First-principles data

DFT-LDA gives AlGaLa (P6̄m2) a lowest optical phonon frequency at Γ (imaginary shown as negative) of 79.38 cm⁻¹. MGGAC predicts that FN₃O₂S (Cc) (at a pressure of 0.5 GPa) has a calculated band gap of 5.29 eV. PET-OMAD-S+D3(BJ) (machine-learned potential) predicts that hexagonal antiperovskite Ba₃BiN has an E_f of -0.93 eV per atom. r2SCAN meta-GGA predicts that Ga2TaBiO8 (Cmmm) has a density of 8.060 g/cm³, a mean nearest-neighbor separation of 1.992 angstrom, an a-axis length of 6.496 angstrom, a unit-cell parameter b of 6.632 angstrom, a c-axis lattice parameter of 6.287 angstrom and a mean Bi-site bond distance (CN = 6) of 2.103 angstrom. HSE06 hybrid DFT predicts that NbPd2Al (P4/mmm) (at 6 GPa) (remark: without LO-TO splitting) has an ω_max(Γ) of 327 cm⁻¹. DFT-LDA gives GaOPZn (Pca2₁) a calculated band gap of 0.87 eV. r2SCAN+rVV10 predicts that GaK₂O₄Y (P2/m) has an E_f of -2.43 eV per atom. r2SCAN meta-GGA gives CoFe₂Pb (F4̄3m) a volume of 14.2 Å^3/atom. GGA-PBEsol predicts that AlCaGaS₂Se₂ (P2₁) (biaxially strained by +1.6% in the (010) plane) has a strain energy of 4.097 meV per atom and an average in-plane stress (σxx + σyy)/2 (tensile > 0) of 1.667 GPa. GGA-PBEsol gives ordered Si₀.₅Ge₀.₅ (Imm2) (biaxially strained by -0.8% in the (001) plane) a lowest optical phonon frequency at Γ (imaginary shown as negative) of 93.24 cm⁻¹. BEEF-vdW predicts that Pb3Sn3Se2S4 (P1) has a harmonic mean of the directional hole effective masses of 0.482 m0 and an energy relative to the composition-weighted average of PbSnSe₂ and PbSnS₂ in their R3m forms of 3.544 meV per atom. HSE06 hybrid DFT gives pyrite N₂Pt a calculated band gap of 2.66 eV. HSE06 hybrid DFT predicts that Al₃AsPSb (C222₁) (at a pressure of 4.5 GPa) has a calculated lowest direct band-gap energy E_dir of 1.760 eV. DFT-LDA gives O₆PtSrW (P312) (remark: without LO-TO splitting) an ω_max(Γ) of 760 cm⁻¹. r2SCAN0 gives AuC₄Cs₃N₄ (R3c) a calculated lowest direct band-gap energy E_dir of 6.263 eV. PET-OMat-S (machine-learned potential) gives Fe₅S₄ (I4/m) (remark: doubtful: it relaxed to a cell whose proportions differ from the given one's by over 8%) an E_f of -0.31 eV per atom.